We ran LDA on WTiTe4 (P-6m2, No. 187) and found that its density of states within about 0.4 eV of the Fermi level is 0.446 states/eV per atom.

We ran PET-OMAD-S (machine-learned potential) on a 2D form of ordered Al0.5Ga0.5Te0.5Se0.5 and found that its highest zone-centre vibration of the computed cell is 380.0 cm⁻¹.

We ran PBE on jadeite (NaAlSi2O6) (C2/c) and found that its formation energy is -2.75 eV per atom. When NaAlSi2O6 (C2/c) is measured, the formation enthalpy is -3029.9 kJ/mol (jadeite, 298 K, calorimetry).

When a neutral Te vacancy in pyrite-type rhodium ditelluride (Te-rich case, periodic cell with 24 atoms) is calculated with PET-MAD-S 1.6 (machine-learned potential), the formation energy is 1.38 eV.

We ran PBEsol on the (110) surface of Ti2MnCo (P4/mmm) (8.3 Å film) (remark: doubtful) and found that its surface energy is 2.73 J/m².

When the (10-10) surface of Mg2ZnO3 (P-3m1) (5.2 Å film) is calculated with PBEsol, the mean distance to the nearest neighbour is 1.970 Å, the distance between the film's outermost nuclei is 4.423 Å and the shortest distance between two atoms is 1.894 Å.

We ran r²SCAN on a (0001) slab of hcp rhenium (11.1 Å thick film) (remark: doubtful: it includes the strain energy of another functional's geometry) and found that its surface energy is 2.83 J/m².

When a slab model of the (10-10) surface of indium monoarsenide (InAs) (around 8 Å in thickness) is calculated with HSE06@PBE, the ionization potential is 5.26 eV.

We ran PBEsol on WSiC2 (R3m, No. 160) and found that its lattice constant a is 3.087 Å, its lattice constant c is 16.74 Å, its density is 8.508 g/cm³, its mean distance to the nearest neighbour is 1.926 Å and its shortest distance between two atoms is 1.866 Å.

We ran LDA on a sheet of 3R-MoS2 (R3m) (5 layers) and found that its mean electron effective mass is 0.69 electron masses.

We ran PBE on a (0001) slab of KMo3S3 (P6_3/m, No. 176) (10.9 Å thick film) and found that its work function is 4.37 eV.

When a (010) slab of alumotantite (aluminum orthotantalate) (16.9 Å thick film) is calculated with AM05, the ionization potential is 6.90 eV.

We ran PET-OMAD-S (machine-learned potential) on a (10-10) slab of hafnium(III) nitride (HfN) (P6_3/mmc, No. 194) (8.2 Å thick film) and found that its surface energy is 2.04 J/m².

When a (110) slab of fcc gold (4.3 Å thick film) is calculated with PW91, the density of states within about 0.2 eV of the Fermi level is 0.384 states/eV per atom.

When a neutral S-on-Se antisite (site 1 of 3) in Nb2SSe3 (P-6m2) (36-atom cell, from the pure elements) is calculated with PBE+D3(BJ), the formation energy is -0.46 eV.

We ran HSE06@PBE on a (111) slab of vacancy-ordered double perovskite cesium hexabromostannate(IV) (6.2 Å thick film) and found that its electron affinity is 4.24 eV.

We ran PBEsol on the (100) surface of Cs2CuNbSe4 (Fddd) (4.3 Å film) and found that its mean distance to the nearest neighbour is 2.651 Å, its distance between the film's outermost nuclei is 3.949 Å and its shortest distance between two atoms is 2.285 Å.

When Br substituting for S in wurtzite ZnS (P63mc) (under -0.5% of biaxial strain in the (0001) plane, 25% Br) is calculated with HSE06, the calculated widest gap near the Fermi level is 1.102 eV and the calculated gap between filled and empty levels is 0.000 eV. As measured, undoped ZnS (2H, P63mc) has a band gap of 3.91 eV (2 K, gap at Gamma).

We ran PBE on Cs4BaBr6 (R-3c, No. 167) and found that its mean electron effective mass is 0.37 electron masses.

We ran HSE06@PBE on a (010) slab of monoclinic hafnium dioxide (P2_1/c, No. 14) (7.8 Å thick film) and found that its calculated band gap is 3.40 eV. When bulk HfO2 (monoclinic, P21/c) is measured, the band gap is 5.8 eV.

When a (110) slab of D03 Fe3Ga (4.0 Å thick film) is calculated with LDA, the net magnetic moment is 1.91 μB per atom.

When a neutral Bi vacancy (next to 1 Ga and 3 In) in InGa2Bi3 (P3m1, No. 156) (periodic cell with 24 atoms) is calculated with revPBE (remark: doubtful), the density of states within about 0.4 eV of the Fermi level is 0.284 states/eV per atom.

We ran SCAN on Hf substituting for Zr in α-Zr (P63/mmc) (6.25% Hf) and found that its density of states within about 0.4 eV of the Fermi level is 0.985 states/eV per atom.

We ran PET-MAD-S 1.6 (machine-learned potential) on Cd2AsCl (P3m1, No. 156) and found that its shear modulus (Hill average) is 10.33 GPa, its Young's modulus (Hill average) is 27.93 GPa, its elastic constant C11 is 67.26 GPa, its elastic constant C12 is 41.52 GPa, its elastic constant C13 is 17.76 GPa and its elastic constant C33 is 31.09 GPa.